| crystal | space group | functional | average volume per atom [Å³ per atom] |
|---|---|---|---|
| Co2Al3 | P-3m1 | r²SCAN | 13.4 |
| LiBaAs | P-6m2 | LDA | 25.5 |
| NbMo3 | Immm | GGA-PBEsol | 15.8 |
| V2Se | P4/nmm | rVV10 | 16.4 |
| LiRuF6 | P312 | GAM | 12.7 |
| Cd6TeSe5 | Cm | GGA-PBEsol | 29.1 |
| Cu4SnTe4 | I-42m | r²SCAN | 24.8 |
| TiAu4Zn3 | P4/mmm | GGA-PBEsol | 15.7 |
| BaMg2SeS2 | Immm | GGA-PBEsol | 23.5 |
| CsLi2As | Pmmn | PET-OMat-S (machine-learned potential) | 27.4 |
| CaSr2As2 | P-3m1 | PET-MAD-S 1.6 (machine-learned potential) | 31.3 |
| Au2CuSn | P4/mmm | r²SCAN | 17.4 |